Mg2Zn4Se4STe (#8) by r²SCANh (remark: doubtful: it includes the strain energy of another functional's geometry) → excess enthalpy over a mechanical mixture of Cm Mg2Zn4Se5Te and Cm Mg2Zn4S5Te 2.909 meV per atom
Mg2Zn4SeS4Te (#8) by OFR2 (remark: doubtful: it includes the strain energy of another functional's geometry) → excess enthalpy over a mechanical mixture of Cm Mg2Zn4Se5Te and Cm Mg2Zn4S5Te -7.887 meV per atom